Calculations on the (010) HfGeO₄ surface in Cmmm (6.6 Å film) with GGA-PBEsol yield an electron affinity of 5.45 eV. Calculations on the (110) Ca₃Mg₂Al surface in P4/mmm (10.8 Å film) with HSE yield a calculated band gap of 0.00 eV. Calculations on N substituting for O in AgCu2O4 in C2/c (1 in 16) with vdW-DF2 yield a density of states within about 0.4 eV of the Fermi level of 0.385 states/eV per atom. With PET-OMAD-S (machine-learned potential), we obtain for Sc5GeS5 in C2/m a bulk modulus of 79 GPa.